{"compound": "GaInSe2", "space_group": "No. 160", "system": "nanosheet, number of layers: 3", "method": "PBE+D3(BJ)", "mean distance to the nearest neighbour [Å]": 2.572, "height between the outermost atoms [Å]": 21.43, "mean spacing of the layers [Å]": 8.154}
{"compound": "epsilon-indium sulfide (0001)", "system": "d_slab = 11.7 Å", "method": "DFT-PBEsol", "mean distance to the nearest neighbour [Å]": 2.556, "distance between the film's outermost nuclei [Å]": 9.019, "shortest distance between two atoms [Å]": 2.488}
{"compound": "As2CuGd (100)", "space_group": "No. 129", "system": "d_slab = 5.9 Å", "method": "DFT-PBE", "mean distance to the nearest neighbour [Å]": 2.626, "distance between the film's outermost nuclei [Å]": 4.494, "shortest distance between two atoms [Å]": 2.379}
{"compound": "HfSSe", "space_group": "No. 156", "system": "nanosheet, number of layers: 4", "method": "PBE+D3(BJ)", "mean distance to the nearest neighbour [Å]": 2.585, "height between the outermost atoms [Å]": 20.86, "mean spacing of the layers [Å]": 5.936}
{"compound": "baddeleyite-type hafnium oxide (010)", "system": "d_slab = 5.2 Å", "method": "DFT-PBEsol", "mean distance to the nearest neighbour [Å]": 1.969, "distance between the film's outermost nuclei [Å]": 4.128, "shortest distance between two atoms [Å]": 1.920}
{"compound": "zinc-blende AlAs", "space_group": "F-43m", "system": "(110) surface, 14.1 Å film", "method": "DFT-PBEsol", "mean distance to the nearest neighbour [Å]": 2.447, "distance between the film's outermost nuclei [Å]": 12.52, "shortest distance between two atoms [Å]": 2.427}
{"compound": "Cu3Sb (tricopper antimonide)", "system": "slab model of the (100) surface, t ≈ 9 Å, outermost Cu atoms replaced with Li", "method": "DFT-PBE", "mean distance to the nearest neighbour [Å]": 2.604, "height between the outermost atoms [Å]": 6.685, "distance from a replaced site to the nearest atom of the rest of the film [Å]": 2.650}
{"compound": "B2CoFe (010)", "space_group": "No. 26", "system": "d_slab = 7.8 Å", "method": "DFT-PBEsol", "mean distance to the nearest neighbour [Å]": 1.907, "distance between the film's outermost nuclei [Å]": 6.749, "shortest distance between two atoms [Å]": 1.698}